Calculated properties

Compound, Symmetry, Functional, Remark, Mean electron mass [m_e]
monoclinic RuLa2KO6, "C2/m, monoclinic", TASK, not the ground state, 1.38